First-principles data

UTaO5F [P-1] (orbitals: F O Ta U) was studied in r2SCAN+rVV10, where its share of U f at the bottom of a free layer's empty states equals 85 %.